Computed values

With GGA-PBEsol, we obtain for MoWTaN3 [R3] (+1.5% strain along the [0001] axis, no transverse cell relaxation) a density of states within about 0.4 eV of the Fermi level of 0.426 states/eV per atom, an energy relative to the unstrained cell of 5.275 meV/atom and a uniaxial stress, positive in tension of 11.80 GPa.

Calculations on Rh4Ni3 [Cm] with SevenNet-0 (machine-learned potential) yield a volume of 13 Å³ per atom.

With HSE, we obtain for RhNiZnGa [F-43m] (+1.2% biaxial strain in the (110) plane) a volume of 13 Å³ per atom.

As measured, CuFeO2 (delafosite, R-3m) has an ordered moment of 4.4 μB (for Fe). Calculations on copper(I) ferrite [P6_3/mmc] (FM configuration) with AM05+U (remark: doubtful: it relaxed to a cell whose proportions differ from the given one's by over 8%) yield a largest spin moment on one atom of 4.365 μB.

With r²SCAN, we obtain for InYBi2O6 [Pc] (under biaxial strain of +2.4% in the (001) plane) a volume of 15 Å³ per atom.

As measured, unstrained In2O3 (Ia-3) has an electron mass of 0.3 m_e (crystalline). With HSE, we obtain for corundum-type diindium trioxide [R-3c] (uniaxial strain ∥ [1-100]: -1.5%) an electron effective mass of 0.21 electron masses.

Calculations on FeRu2Ti3 [P4/mmm] (external pressure of 3 GPa) with MS2 yield a density of states within about 0.2 eV of the Fermi level of 0.229 states/eV per atom.

Calculations on H4CoNBr3 [P63] with PET-OMat-S (machine-learned potential) (remark: without LO-TO splitting) yield a highest zone-center phonon of 3328 cm⁻¹.